Computed values

Formula; Symmetry; Method; Electron mass within layers [m_e]; Electron density of states mass [m_e]; Effective density of conduction states at 300 K [per cm³]; Distance to the next conduction band [eV]; Hole mass [m_e]; Hole mass within layers [m_e]
SrCaSn(PO4)2; P2_1/m; DFT-r2SCAN; 1.3; 4.5; 2.4e+20; 0.00; 12; 8.1
Pb2CdO2Br2; C2/m; r2SCAN+rVV10; 0.34; 0.82; 1.8e+19; 0.56; 1.2; 1.2
AlCl4; C2/m; r2SCAN+rVV10; 1.1; 6.1; 3.8e+20; 2.67; 10; 16
Cd5ZnBr12; C2/m; r2SCAN+rVV10; 0.28; 0.28; 3.8e+18; 0.97; 3.2; 2.7